Calculated properties

When the point defect Al_B (site 1 of 3) in monoclinic Nb2B3 (C2/c) (substitution level 1/30) is calculated with HSE06 hybrid DFT, the ΔE_sub is 3.64 eV.
When Ni substituting for Cu in Pt7Cu2 (P-31m) (1 in 6) is calculated with r2SCAN meta-GGA (remark: doubtful), the ΔE_sub is 0.09 eV.
We ran MACE-MPA-0 (machine-learned potential) on the point defect Al_Ge (site 1 of 3) in trigonal RhGe4 (P3121) (substitution level 1/24) and found that its ΔE_sub is -0.57 eV.
When the point defect La_Er in elpasolite Cs2NaErCl6 (substitution level 1/4) is calculated with r2SCAN meta-GGA (remark: doubtful: the cells may be in different spin or electronic states, so their differences needn't come from the stated change), the ΔE_sub is -3.66 eV.